Simulation summary

Ta3MoSi2 (space group Fmm2), (110) surface, 6.5 Å film / HSE06 hybrid DFT / theoretical VBM–CBM gap: 0.0 eV
intermetallic MgRh₃In₂ (space group P3̄m1) / MS-PBEl / theoretical VBM–CBM gap: 0.0 eV
laurionite-type HPbOI, (010) face, 4.2 Å film / vdW-DF-C09 / theoretical VBM–CBM gap: 2.6 eV
Zn3BiI3 (space group Pm) / HSE06 hybrid DFT / theoretical VBM–CBM gap: 1.1 eV